Calculated properties

RPBE//rev-vdW-DF2 run on the reaction (CH3)3CN* + O* → CH3C(CH2)(CH3)N* + OH* on Mo(110) finished: Ea relative to separately adsorbed reactants = 1.77 eV